DFT results

Crystal & Space group & System & Theory & Remark & Result \\
\hline
decomposition of adsorbed CH$_{2}$CCHCH to adsorbed C$_{2}$H$_{2}$ and adsorbed CH$_{2}$C on the Ir(111) surface & - & - & harmonic transition-state theory on r2SCAN+rVV10//rev-vdW-DF2 & the same calculation in rev-vdW-DF2 missed its lab check on barriers & log10 of the forward rate constant in s⁻¹ (200 °C) 1.7; log10 of the forward rate constant in s⁻¹ (300 °C) 3.7; log10 of the forward rate constant in s⁻¹ (400 °C) 5.2; log10 of the backward rate constant in s⁻¹ (300 °C, per site at unit coverages) 0.5 \\
amorphous WO$_{3}$, OH coverage 4.1 nm⁻² (native WOx model) & - & reaction C2H3O2* + H* → AcOH at a full inhibitor layer of acetic acid (bound by AcOH + OH* → C2H3O2* + H2O; 3.4 per nm²), 1.46 nm² periodic slab model & HSE06-D3(BJ)//r2SCAN+rVV10 & r2SCAN+rVV10 missed its lab check on layers' densities and losses; one patch of a glass that a learned potential made & reaction energy (to the adsorbed products) 0.67 eV; reaction energy (to the separated products) 1.33 eV; desorption energy of the gaseous product 0.65 eV \\
a-InGaZnO (In:Ga:Zn = 4:1:1) & - & O atom (bonded to 3 In and 1 Zn; 2.88 Å from the defect) at an O vacancy (charge +2; the missing O was bonded to 2 In and 1 Ga; nearest metals In at 2.1 Å, In at 2.2 Å, Ga at 2.2 Å, In at 3.2 Å and In at 3.9 Å) & HSE06 on r2SCAN geometries & such values missed their lab check; a learned potential made the glass & quadrupole coupling C_Q of ¹⁷O 3.44 MHz \\
β-Si3N4 & P63/m & Hf on Si's site, neutral & r2SCAN & - & distance from Hf to N (the 3 nearest N) 1.98 Å; stretching force constant between Hf and N (the 3 nearest N) 20.0 eV/Å²; distance from Hf to N (the 4th nearest N) 1.99 Å; stretching force constant between Hf and N (the 4th nearest N) 18.2 eV/Å² \\
free pair of neutral bromine and thallium atoms & - & lowest state identified, atoms colliding head-on, vs. initial relative kinetic energy & scalar-relativistic MP2 & not checked against measurements & distance of closest approach (at 300 eV) 0.957 Å; distance of closest approach (at 1000 eV) 0.710 Å; distance of closest approach (at 3000 eV) 0.518 Å \\
the reaction Al(N(CH3)2)* → Al* + N(CH3)2* on Al/Ni-terminated NiAl(110) & - & - & RPBE//rev-vdW-DF2 & the saddle has no imaginary mode on a rigid slab & activation barrier from the adsorbed reactant 1.66 eV \\
low-density non-crystalline SiO$_{2}$ & - & one H2O molecule, most stable location in one simulation box, center-to-nearest-atom distance in undisturbed glass: 2.69 Å, shortest contact: H···O 2.11 Å & r2SCAN on r2SCAN+rVV10 geometries & not checked against measurements; the glass is a bond-switching model & solution energy (from the free gas, negative if bound) -0.29 eV \\
Ga$_{2}$O$_{3}$ in the amorphous phase & - & O atom (neighbours Ga at 1.84 Å (which has 4 O), Ga at 1.90 Å (4 O), Ga at 2.01 Å (5 O); 3.74 Å from the defect) at interstitial H (charge -1; as H on metal; nearest metals Ga at 1.5 Å, Ga at 1.9 Å, Ga at 2.9 Å, Ga at 3.2 Å and Ga at 3.3 Å) & LAK ΔSCF on r2SCAN geometries & not checked against measurements; a learned potential made the glass; usually not the lowest form at this charge; without the cell's charged background, about 0.2 eV higher per unit of positive charge & core-level O 1s binding-energy shift (relative to its element's mean in the defect-free film) -0.01 eV \\